Simulation summary

model SiOCH: methylated a-SiO2, 2.8 Si-CH3 nm⁻², 1.4 OH nm⁻², reaction O-H* + RuCpEt(CO)2 → O-Ru(C5H5)(CO)2* + C2H6 (RuCpEt(CO)2 = dicarbonyl(cyclopentadienyl)(ethyl)ruthenium) at a full inhibitor layer of acetic acid (bound by AcOH + OH* → C2H3O2* + H2O; 0.7 per nm²), at a gas pressure of 10 Pa, in a 1.45 nm² simulation cell; transition-state theory on rev-vdW-DF2//r2SCAN+rVV10 (remark: not checked against measurements; one patch of a glass that a learned potential made; the slab may have a lower form; with estimated vibrations); log10 of the net rate per site in s⁻¹ at 150 °C, for this reaction in the absence of competing ones: -21.9; log10 of the net rate per site in s⁻¹ at 250 °C, for this reaction in the absence of competing ones: -18.0; log10 of the net rate per site in s⁻¹ at 350 °C, for this reaction in the absence of competing ones: -15.3
bare cobalt(0001), reaction [C6H5N]H* + Ru(EtCp)2 → [C6H5N]Ru(EtCp)* + EtCpH (Ru(EtCp)2 = bis(ethylcyclopentadienyl)ruthenium) at a full inhibitor layer of aniline (bound by aniline → C6H6N* + ½ H2; 2.0 per nm²), less one molecule per cell,, at a gas pressure of 10 Pa, in a 1.47 nm² simulation cell; transition-state theory on rev-vdW-DF2//r2SCAN+rVV10 (remark: not checked against measurements; with estimated vibrations); log10 of the net rate per site in s⁻¹ at 150 °C, for this reaction in the absence of competing ones: -16.9; log10 of the net rate per site in s⁻¹ at 250 °C, for this reaction in the absence of competing ones: -13.9; log10 of the net rate per site in s⁻¹ at 350 °C, for this reaction in the absence of competing ones: -11.9
bare TiN(100), reaction Ru(EtCp)2 → C14H17Ru* + H* (by C-H scission, on the surface's metal atoms; Ru(EtCp)2 = bis(ethylcyclopentadienyl)ruthenium) at a full inhibitor layer of trimethoxy(phenyl)silane (bound by SiPh(OMe)3 → SiC8H11O2* + CH3O*; 1.1 per nm²), less one molecule per cell,, 1.78 nm² cell, gas at 10 Pa; transition-state theory on optB88-vdW//r2SCAN+rVV10 (remark: not checked against measurements; assumes that the H is carried off; from a constrained structure, not a true saddle; other bonds change too; with estimated vibrations); log10 of the net rate per site in s⁻¹ at 150 °C, for this reaction in the absence of competing ones: 1.6; log10 of the net rate per site in s⁻¹ at 250 °C, for this reaction in the absence of competing ones: 1.8; log10 of the net rate per site in s⁻¹ at 350 °C, for this reaction in the absence of competing ones: 1.4
amorphous Si3N4 with 4.3 NH2 and 4.3 NH per nm², reaction [C4H10N]H* + Ru(EtCp)2 → [C4H10N]Ru(EtCp)* + EtCpH (Ru(EtCp)2 = bis(ethylcyclopentadienyl)ruthenium) at a full inhibitor layer of butylamine (bound by BuNH2 → C4H11N*; 1.7 per nm²), less one molecule per cell,, 1.16 nm² cell, gas at 10 Pa; transition-state theory on rev-vdW-DF2//r2SCAN+rVV10 (remark: not checked against measurements; from a constrained structure, not a true saddle; its edge-sharing tetrahedra may be unusually reactive; one patch of a glass that a learned potential made; the final products' energy is unknown; the slab has a lower form; with estimated vibrations); log10 of the net rate per site in s⁻¹ at 150 °C, for this reaction in the absence of competing ones: -46.8; log10 of the net rate per site in s⁻¹ at 250 °C, for this reaction in the absence of competing ones: -38.2; log10 of the net rate per site in s⁻¹ at 350 °C, for this reaction in the absence of competing ones: -32.3